DFT results

crystal	system	method	remark	result
polar Pca2₁ Hf$_{0.5}$Zr$_{0.5}$O$_{2}$ containing Ga on 6.25% of cation sites together with compensating O-site vacancies on 1.56% of O sites	uniform switching with polar-spacer interchange, (001) film, ε$_{biax}$ = +1%, one quasirandom Hf$_{15}$Zr$_{15}$Ga$_{2}$O$_{63}$ cell	LDA	not checked against measurements	switching barrier 31.0 meV per formula unit; energy of the reversed state relative to the start, with the dopants left in place 19.8 meV per formula unit; spontaneous polarization (half the charge switched along c) 45.6 μC/cm²
polar orthorhombic (Pca21) HfO2 with Lu on 12.5% of the cation sites and compensating vacancies on 3.12% of the O sites	stress-free, one quasi-random Hf28Lu4O62 cell, uniform polarization reversal with oxygen crossing the cation planes, through Pbcm	PBEsol	not checked against measurements	switching barrier 198.5 meV per formula unit; energy of the reversed state relative to the start, with the dopants left in place 13.8 meV per formula unit; spontaneous polarization (half the charge switched along c) 69.8 μC/cm²
polar Pca2₁ HfO$_{2}$ containing Mg on 3.12% of cation sites together with compensating O-site vacancies on 1.56% of O sites	uniform switching through the tetragonal structure, (001) film, ε$_{biax}$ = -2%, one quasirandom Hf$_{31}$MgO$_{63}$ cell	PBEsol	not checked against measurements	switching barrier 64.6 meV per formula unit; energy of the reversed state relative to the start, with the dopants left in place 10.8 meV per formula unit; spontaneous polarization (half the charge switched along c) 56.1 μC/cm²
polar orthorhombic (Pca21) Hf0.5Zr0.5O2 with La on 6.25% of the cation sites and compensating vacancies on 1.56% of the O sites	(111) film at 0% biaxial strain, one quasi-random Hf15Zr15La2O63 cell, uniform polarization reversal through the tetragonal structure	HSE06 on r²SCAN+rVV10 geometries	not checked against measurements; the tetragonal structure is distorted	switching barrier 53.6 meV per formula unit